Simulation summary

PBEsol on r2SCAN geometries predicts that the hafnium recoil atom in HfO2 (monoclinic baddeleyite structure, axes a < b < c, β = 99°, bonded to 7 O, 192-atom cell at 0 K, kicked along [-0.6 -0.44 1], 25° from pointing at a bonded neighbour, on a line that passes 0.9 Å from the O atom 2.0 Å ahead, one trajectory after a recoil of 17.2 eV) (remark: not checked against measurements; may be off, as a trajectory didn't conserve energy well) has a maximum potential energy along the trajectory relative to the perfect crystal of 11.32 eV.

r2SCAN molecular dynamics predicts that the oxygen recoil atom in ZnGaInO4 (layered, Ga/Zn-ordered structure, axes b < a < c, bonded to 1 Ga and 3 In, 182-atom cell at 0 K, kicked about 3° off [010], 43° from pointing at a bonded neighbour, on a line that passes 0.2 Å from the O atom 3.3 Å ahead, one trajectory after a recoil of 15.7 eV) (remark: may be off, as a trajectory didn't conserve energy well; may depend on the k-points and the cell's size) has a potential energy relative to the perfect crystal at 2.45 fs of 0.57 eV, a potential energy relative to the perfect crystal at 4.09 fs of 1.60 eV, a potential energy relative to the perfect crystal at 5.74 fs of 3.08 eV, a potential energy relative to the perfect crystal at 8.33 fs of 5.25 eV, a potential energy relative to the perfect crystal at 12.17 fs of 6.11 eV and a potential energy relative to the perfect crystal at 18.64 fs of 7.38 eV.

HSE06 on r2SCAN geometries predicts that the nitrogen recoil atom in BN [#216] (bonded to 4 B, 184-atom cell at 0 K, kicked about 3° off [100], 52° from pointing at a bonded neighbour, on a line that passes 0.2 Å from the N atom 3.6 Å ahead, one trajectory after a recoil of 29.7 eV) (remark: not checked against measurements) has a maximum potential energy along the trajectory relative to the perfect crystal of 24.70 eV.